First-principles data

Formula & Symmetry & System & experimental value & Theory & Remark & Result \\
\hline
MgSiO₃ & C2/m & - & MgSiO3 (enstatite, Pbca): Poisson's ratio = 0.22; MgSiO3 (enstatite, orthorhombic pyroxene): shear modulus = 75.7 GPa (298 K, isotropic average); MgSiO3 (perovskite, Pnma): longitudinal speed of sound = 10.94 km/s (298 K, isotropic average), transverse speed of sound = 6.69 km/s (298 K, isotropic average); MgSiO3 (phase not stated): Young's modulus = 90 GPa (ceramic) & GGA-PBEsol & - & Hill shear modulus 69.52 GPa; Young's modulus E in the Hill approximation 183.7 GPa; VRH Poisson's ratio 0.321; aggregate compressional wave velocity VP 8.519 km/s; polycrystalline shear wave velocity 4.371 km/s \\
Ga₂Cu₂S₃Se & C2 & - & - & PET-MAD-S 1.6+D3(BJ) (machine-learned potential) & - & formation energy from the elements -0.72 eV/atom \\
NiPtSi₂ & P4mm & [100] axis strained uniaxially by +3% & - & r²SCAN & - & DOS within ~0.2 eV of EF 0.250 states/eV per atom; mean Fermi speed 5.736 10⁵ m/s; E(ε) − E(0) 3.139 meV per atom; uniaxial stress (tension positive) 2.688 GPa \\
ZB InP & - & - & band gap = 1.34 eV (zincblende, 300 K, direct) & HSE06@PBE & - & theoretical Eg^dir 1.077 eV \\
CdAl2SnO6 & P-3m1 & - & - & MACE-MPA-0+D3(BJ) (machine-learned potential) & without LO-TO splitting & ω_max(Γ) 803 cm⁻¹ \\
Fe₃Mn & R-3m & - & - & GGA-PBEsol & - & DOS within ~0.2 eV of EF 1.160 states/eV per atom; mean Fermi speed 2.729 10⁵ m/s; spin polarization near the Fermi level 49.64 %; maximum site-projected spin moment 2.039 μB \\
LuNi2Ga2C & I4/mmm & - & - & optB88-vdW & - & volume per atom 15.0 Å³ per atom \\
Hf₂SnSrO₆ & P4/mmm & at 2 gigapascals & - & GGA-PBEsol & - & cell length a 4.098 angstrom; unit-cell parameter c 8.200 angstrom; mass density 7.952 g/cm^3; ⟨dNN⟩ 2.216 angstrom; shortest Hf nearest-neighbour distance 2.049 angstrom; longest center-to-vertex distance in the Hf coordination polyhedron 2.051 angstrom \\